Computed values

Within SOGGA, hexagonal AgCu (P6/mmm, #191) (on the lattice of CuIn) is found to have a density of states within about 0.2 eV of the Fermi level of 0.324 states/eV per atom. La2RuPd (P4/mmm) was studied in HSE12s, where its density of states within about 0.2 eV of the Fermi level equals 0.266 states/eV per atom.